Simulation summary

Q: What does v2-sregTM give for W2Ru7Pt (#156)?
A: The near-Fermi-level density of states (DOS, window half-width ≈ 0.2 eV) is 0.856 states/eV per atom.

Task: estimate the GGA-PBEsol result for SnPSe2 (#11).
Answer: near-Fermi-level density of states (DOS, window half-width ≈ 0.2 eV) 0.333 states/eV per atom

Task: estimate the r²SCAN result for W2B (#140) ([001] axis strained by -2.25%, remaining dimensions unchanged).
Answer: near-Fermi-level density of states (DOS, window half-width ≈ 0.2 eV) 0.541 states/eV per atom, ΔE vs. the undeformed cell 11.36 meV per atom and applied uniaxial stress (σ > 0 for tension) -13.37 GPa

Q: What does r²SCAN+rVV10 give for Sn3ZrO (#221)?
A: The near-Fermi-level density of states (DOS, window half-width ≈ 0.2 eV) is 0.408 states/eV per atom.

Task: estimate the HISS result for YGe3 (#63) (under an applied pressure of 2 GPa).
Answer: near-Fermi-level density of states (DOS, window half-width ≈ 0.2 eV) 0.272 states/eV per atom

Q: What does r²SCAN give for NbW4Cr5 (P4/mmm)?
A: The near-Fermi-level density of states (DOS, window half-width ≈ 0.2 eV) is 0.605 states/eV per atom, the G_H is 125.7 GPa, the polycrystalline Young's modulus (Hill) is 327.9 GPa, the C11 is 517.3 GPa, the C12 is 160.4 GPa and the C13 is 162.9 GPa.

Q: What does r²SCAN+rVV10 give for 2H-NbS2 (#194) (uniaxial strain ∥ [11-20]: +2%)?
A: The near-Fermi-level density of states (DOS, window half-width ≈ 0.2 eV) is 0.900 states/eV per atom.

Q: What does mBEEF give for Ge2MnTe4 (R-3m)?
A: The near-Fermi-level density of states (DOS, window half-width ≈ 0.2 eV) is 0.421 states/eV per atom, the spin polarization around the Fermi energy is 59.40 % and the maximum site-projected spin moment is 3.956 Bohr magnetons.

Q: What does r²SCAN give for YTa4Mn5 (#123)?
A: The near-Fermi-level density of states (DOS, window half-width ≈ 0.2 eV) is 0.632 states/eV per atom, the spin polarization around the Fermi energy is -43.55 % and the maximum site-projected spin moment is 2.647 Bohr magnetons.

Task: estimate the GGA-PBEsol result for MnFeGe2 (#123) (under biaxial strain of -2.25% in the (100) plane).
Answer: near-Fermi-level density of states (DOS, window half-width ≈ 0.2 eV) 0.738 states/eV per atom, mean Fermi velocity ⟨v_F⟩ 3.019 10⁵ m/s, spin polarization around the Fermi energy -32.29 %, maximum site-projected spin moment 0.694 Bohr magnetons, ΔE vs. the undeformed cell 13.55 meV per atom and mean in-plane stress σ_∥ (positive = tensile) -8.188 GPa

Q: What does r²SCAN give for LaNiAs (#194) (in the LaNiSb lattice)?
A: The near-Fermi-level density of states (DOS, window half-width ≈ 0.2 eV) is 0.344 states/eV per atom and the maximum site-projected spin moment is 0.000 Bohr magnetons.

Task: estimate the GGA-PBEsol result for Ca3Y (Cmmm).
Answer: near-Fermi-level density of states (DOS, window half-width ≈ 0.2 eV) 1.763 states/eV per atom and mean Fermi velocity ⟨v_F⟩ 1.626 10⁵ m/s

Q: What does GGA-PBEsol give for CoIr3 (I4/mmm)?
A: The near-Fermi-level density of states (DOS, window half-width ≈ 0.2 eV) is 1.203 states/eV per atom, the mean Fermi velocity ⟨v_F⟩ is 4.207 10⁵ m/s, the spin polarization around the Fermi energy is 2.15 %, the maximum site-projected spin moment is 1.012 Bohr magnetons and the orbital magnetic moment μ_L of the most magnetic species is 0.005 Bohr magnetons.

Task: estimate the BEEF-vdW result for TaMoB (#63).
Answer: near-Fermi-level density of states (DOS, window half-width ≈ 0.2 eV) 0.369 states/eV per atom

Task: estimate the GGA-PBEsol result for Ru2NiAl3 (#123) ([001] axis strained by +1.6%, remaining dimensions unchanged).
Answer: near-Fermi-level density of states (DOS, window half-width ≈ 0.2 eV) 0.563 states/eV per atom, ΔE vs. the undeformed cell 3.070 meV per atom and applied uniaxial stress (σ > 0 for tension) 5.099 GPa

Task: estimate the GGA-PBEsol result for PtPd3Ni2Si3 (Amm2).
Answer: near-Fermi-level density of states (DOS, window half-width ≈ 0.2 eV) 0.238 states/eV per atom

Q: What does optB88-vdW give for Ti3AuIn2 (#123)?
A: The near-Fermi-level density of states (DOS, window half-width ≈ 0.2 eV) is 0.932 states/eV per atom.

Task: estimate the r²SCAN result for Au2AgCu2Ga2 (#12).
Answer: near-Fermi-level density of states (DOS, window half-width ≈ 0.2 eV) 0.254 states/eV per atom

Task: estimate the rev-vdW-DF2 result for TaSn2SSe5 (#156) ((0001) biaxial strain, ε_∥ = -2.25%, ε_⊥ = 0).
Answer: near-Fermi-level density of states (DOS, window half-width ≈ 0.2 eV) 0.262 states/eV per atom, ΔE vs. the undeformed cell 11.86 meV per atom and mean in-plane stress σ_∥ (positive = tensile) -3.637 GPa

Q: What does r²SCAN+rVV10 give for W2CoPt2Ni (P4mm) (on the lattice of Fe2CoPt2Ni)?
A: The near-Fermi-level density of states (DOS, window half-width ≈ 0.2 eV) is 0.644 states/eV per atom, the spin polarization around the Fermi energy is -13.35 % and the maximum site-projected spin moment is 1.941 Bohr magnetons.

Q: What does optB88-vdW give for Mn6NiBi2 (#189) ((10-10) biaxial strain, ε_∥ = -3%, ε_⊥ = 0)?
A: The near-Fermi-level density of states (DOS, window half-width ≈ 0.2 eV) is 0.552 states/eV per atom and the maximum site-projected spin moment is 3.747 Bohr magnetons.

Q: What does DFT-LDA give for Ti4Ni3 (#191)?
A: The near-Fermi-level density of states (DOS, window half-width ≈ 0.2 eV) is 0.943 states/eV per atom.

Q: What does GGA-PBEsol give for Cu (#225)?
A: The near-Fermi-level density of states (DOS, window half-width ≈ 0.2 eV) is 0.296 states/eV per atom, the mean Fermi velocity ⟨v_F⟩ is 10.96 10⁵ m/s, the G_H is 58.58 GPa, the polycrystalline Young's modulus (Hill) is 157.1 GPa, the C11 is 204.4 GPa and the C12 is 144.6 GPa.
Experimentally, Cu (Fm-3m) has a shear modulus of 47 GPa (298 K), a Young's modulus of 130 GPa (soft), a C11 of 171 GPa (single crystal, 298 K) and a C12 of 123 GPa (fcc, single crystal, 298 K).

Task: estimate the HSE result for VFe (P4/nmm) (remark: doubtful).
Answer: near-Fermi-level density of states (DOS, window half-width ≈ 0.2 eV) 0.319 states/eV per atom, spin polarization around the Fermi energy 0.24 % and maximum site-projected spin moment 2.785 Bohr magnetons
In experiments on VFe (Pm-3m), the ordered moment is 0.91 μB (for Fe, ordered alloy, average Fe moment).

Q: What does GGA-PBEsol give for TaRu3 (#25) (in the CrRu3 lattice)?
A: The near-Fermi-level density of states (DOS, window half-width ≈ 0.2 eV) is 0.962 states/eV per atom and the mean Fermi velocity ⟨v_F⟩ is 4.052 10⁵ m/s.

Task: estimate the GGA-PBEsol result for Nb3Au2 (I4/mmm).
Answer: near-Fermi-level density of states (DOS, window half-width ≈ 0.2 eV) 0.677 states/eV per atom

Task: estimate the SCAN result for Li2MoF6 (P312).
Answer: near-Fermi-level density of states (DOS, window half-width ≈ 0.2 eV) 0.859 states/eV per atom, spin polarization around the Fermi energy 100 % and maximum site-projected spin moment 1.738 Bohr magnetons

Q: What does DFT-LDA give for Y3TiO (#221) (in the Y3ZrO lattice)?
A: The near-Fermi-level density of states (DOS, window half-width ≈ 0.2 eV) is 1.515 states/eV per atom, the spin polarization around the Fermi energy is 4.50 % and the maximum site-projected spin moment is 0.358 Bohr magnetons.

Q: What does vdW-DF3-opt1 give for RhAlCu2 (Pmm2)?
A: The near-Fermi-level density of states (DOS, window half-width ≈ 0.2 eV) is 0.409 states/eV per atom.

Q: What does SCAN give for VCu2Ge (#139)?
A: The near-Fermi-level density of states (DOS, window half-width ≈ 0.2 eV) is 0.807 states/eV per atom and the mean Fermi velocity ⟨v_F⟩ is 3.642 10⁵ m/s.

Q: What does GGA-PBEsol give for CaRu2S5O (Cm) (+2% uniaxial strain along [100], other dimensions held)?
A: The near-Fermi-level density of states (DOS, window half-width ≈ 0.2 eV) is 0.386 states/eV per atom, the ΔE vs. the undeformed cell is 2.735 meV per atom and the applied uniaxial stress (σ > 0 for tension) is 2.828 GPa.

Task: estimate the MS-PBEl result for Co4Fe3Ni (#115) (under an applied pressure of 12 GPa).
Answer: near-Fermi-level density of states (DOS, window half-width ≈ 0.2 eV) 0.662 states/eV per atom, spin polarization around the Fermi energy -57.95 % and maximum site-projected spin moment 2.668 Bohr magnetons